We ran HSE on Ba2MgCd3Ge4 (C222) (-1% biaxial strain in the (001) plane) and found that its calculated E<sub>g</sub> is 0.00 eV.

When ScFe4Au (F-43m) is calculated with r²SCAN+rVV10, the density of electronic states g(E) within roughly 0.2 eV on either side of the Fermi level is 0.669 states/eV per atom, the spin polarisation in the vicinity of the Fermi level is -68.01 % and the largest on-site spin moment is 2.671 Bohr magnetons.

When orthorhombic Mg3 Zr1 (Cmmm) is calculated with BLYP, the density of electronic states g(E) within roughly 0.2 eV on either side of the Fermi level is 0.822 states/eV per atom and the ⟨v<sub>F</sub>⟩ is 3.583 10⁵ m/s.

We ran GAM on hexagonal At3 Mg1 Na1 (P6<sub>3</sub>/mmc) (under 3 GPa pressure) (remark: doubtful) and found that its direction-averaged optical dielectric constant is 4.882 and its direction-averaged n(0) is 2.209.

When monoclinic Al1 Ca1 Ni3 Zn1 (P2/m) (uniaxial strain ε = -0.5% along [100]) is calculated with PET-OMat-S (machine-learned potential), the E<sub>strain</sub> is 0.150 meV per atom and the uniaxial normal stress (compression negative) is -0.640 GPa.

We ran HSEsol+SOC on monoclinic Ag3 In1 Sr2 (Cm) and found that its calculated E<sub>g</sub> is 0.00 eV.

We ran r²SCAN on cubic Al2 Hf1 Ru1 (F-43m) and found that its theoretical density is 8.885 g/cm3, its ⟨d<sub>NN</sub>⟩ is 2.725 angstrom, its lattice constant a is 6.294 angstrom and its avg. NN distance at the Hf site (8 neighbors) is 2.725 angstrom.

We ran GGA-PBEsol on orthorhombic Au1 Pd1 Rh1 Zr1 (Pmmm) (uniaxial strain ε = +0.8% along [010]) and found that its mean atomic volume is 16.0 Å3/atom.